r2SCAN meta-GGA gives Ta4Ga2N [Pbam] a calculated band gap of 0.00 eV.
mBEEF predicts that NiCu2(10-11) surface [P-3m1] (10.2 Å slab) has a calculated band gap of 0.00 eV.
DFT-LDA gives ZrRuIrAl(110) surface [F-43m] (6.6 Å slab) a calculated band gap of 0.00 eV.
HSE06 hybrid DFT gives a (100)-oriented film of ZrIn3 (approximately 11 Å thick, with Pb on the outermost In sites) a calculated band gap of 0.00 eV.
HSE06 hybrid DFT gives a (100)-oriented film of PtSiS (thickness: approx. 9 Å) a calculated band gap of 0.63 eV.
DFT-LDA predicts that Zr2TiGeO8 [Cmmm] has a calculated band gap of 1.55 eV.
GW (G₀W₀@r2SCAN) gives Zn2SnO4 [Cmmm] a calculated band gap of 2.37 eV.
r2SCAN meta-GGA gives HfRh3Ge2(10-10) surface [P6_3/mmc] (7.3 Å slab) a calculated band gap of 0.00 eV.